| compound | symmetry | case | theory | remark | result | observed |
|---|---|---|---|---|---|---|
| InVP2Cl2 | Cm | - | PBE+D3(BJ) | - | DOS within ~0.2 eV of E_F 0.516 states/eV per atom | - |
| SiGa | Pm-3m | - | r²SCAN | doubtful | DOS within ~0.2 eV of E_F 0.412 states/eV per atom | - |
| W7Ta | P-4m2 | - | PW91 | doubtful | DOS within ~0.2 eV of E_F 0.443 states/eV per atom | - |
| WN | P63mc | (0001)-plane biaxial strain: +4.5%, cell clamped out of plane | optB88-vdW | - | DOS within ~0.2 eV of E_F 0.778 states/eV per atom; average Fermi velocity 3.426 10⁵ m/s | - |
| AuCoAs | P-62m | at 5 GPa | GGA-PBE | - | DOS within ~0.2 eV of E_F 0.942 states/eV per atom; spin polarisation in the vicinity of the Fermi level -58.77 %; largest single-site spin moment (m_max) 0.951 μ_B | - |
| RuFe | R-3m | - | WC | not the ground state | DOS within ~0.2 eV of E_F 1.254 states/eV per atom; average Fermi velocity 3.792 10⁵ m/s; spin polarisation in the vicinity of the Fermi level 3.04 %; largest single-site spin moment (m_max) 2.013 μ_B | - |
| MnFeNi6 | P4/mmm | ε_biax = +2.4% in the (110) plane | GGA-PBEsol | - | DOS within ~0.2 eV of E_F 0.756 states/eV per atom; spin polarisation in the vicinity of the Fermi level -38.28 %; largest single-site spin moment (m_max) 3.276 μ_B; strain energy 15.88 meV/atom; average of the two in-plane principal stresses (tension taken as positive) 9.572 GPa | - |
| Zr2HF | P-4m2 | under 6 GPa | r²SCAN | - | DOS within ~0.2 eV of E_F 0.407 states/eV per atom; average Fermi velocity 3.563 10⁵ m/s | - |
| Ti2NiSi | I-4m2 | - | revTPSS | - | DOS within ~0.2 eV of E_F 0.954 states/eV per atom; average Fermi velocity 2.162 10⁵ m/s | - |
| Zr2Ti2CN3 | R-3m | +1.5% biaxial strain in the (0001) plane, other dimensions held | GGA-PBEsol | - | DOS within ~0.2 eV of E_F 0.343 states/eV per atom; strain energy 8.809 meV/atom; average of the two in-plane principal stresses (tension taken as positive) 8.709 GPa | - |
| HfZrW2P4 | Pmm2 | ε_biax = -0.75% in the (010) plane | GGA-PBE | doubtful | DOS within ~0.2 eV of E_F 0.143 states/eV per atom | - |
| ZrS2 | Fm-3m | - | AM05 | doubtful | DOS within ~0.2 eV of E_F 0.189 states/eV per atom | - |
| face-centered cubic Ag | - | - | GGA-PBEsol | doubtful | DOS within ~0.2 eV of E_F 0.263 states/eV per atom; C11 144.6 GPa; Voigt-Reuss-Hill Poisson ratio ν_VRH 0.369; longitudinal sound speed in the polycrystalline material 3.931 km s⁻¹ | C11 = 124 GPa (fcc, 298 K), Poisson's ratio = 0.37 (fcc), longitudinal speed of sound = 3.646 km/s (298 K, quasi-isotropic) |
| CoIr2NiSi4 | Pm | under 12 GPa | SCAN | - | DOS within ~0.2 eV of E_F 0.373 states/eV per atom | - |
| PtOS | P4/nmm | - | optB88-vdW | - | DOS within ~0.2 eV of E_F 0.617 states/eV per atom | - |
| PtIr3GeSi3 | Pm | uniaxial [010] strain of +2.4% | LDA | - | DOS within ~0.2 eV of E_F 0.320 states/eV per atom | - |
| LaMnZn2 | P4/mmm | uniaxial [100] strain of -3% | SCAN | - | DOS within ~0.2 eV of E_F 0.683 states/eV per atom; spin polarisation in the vicinity of the Fermi level -8.34 %; largest single-site spin moment (m_max) 3.862 μ_B | - |
| CrMoC | I-4m2 | - | GGA-PBEsol | - | DOS within ~0.2 eV of E_F 0.680 states/eV per atom | - |
| TiCrN2 | P3m1 | uniaxial [0001] strain of -1.5% | GGA-PBE | - | DOS within ~0.2 eV of E_F 0.682 states/eV per atom; average Fermi velocity 3.341 10⁵ m/s; spin polarisation in the vicinity of the Fermi level -20.04 %; largest single-site spin moment (m_max) 2.078 μ_B; strain energy 0.700 meV/atom; σ_uniaxial (tensile > 0) -1.153 GPa | - |
| CuPt-ordered In2AsSb | R3m | - | GGA-PBE | doubtful | DOS within ~0.2 eV of E_F 0.029 states/eV per atom | - |
| Ag2CuSn | Pmm2 | - | PW91 | - | DOS within ~0.2 eV of E_F 0.260 states/eV per atom | - |
| TaNb2C3 | Immm | (001)-plane biaxial strain: +2%, cell clamped out of plane | PW91 | - | DOS within ~0.2 eV of E_F 0.361 states/eV per atom; strain energy 20.09 meV/atom; average of the two in-plane principal stresses (tension taken as positive) 13.55 GPa | - |
| Ag2I3 | R-3c | under 2 GPa | GGA-PBE | - | DOS within ~0.2 eV of E_F 1.035 states/eV per atom | - |
| Zr2Si | I4/mcm | keeping the Ta2Si lattice | GGA-PBEsol | - | DOS within ~0.2 eV of E_F 0.424 states/eV per atom; directionally averaged bare plasma frequency 4.199 eV; ω_p (basal plane) 3.881 eV; ħω_p,c 4.772 eV; bulk resistivity × MFP, directional mean 14.83 10⁻¹⁶ Ω m²; basal-plane ρλ 16.81 10⁻¹⁶ Ω m² | - |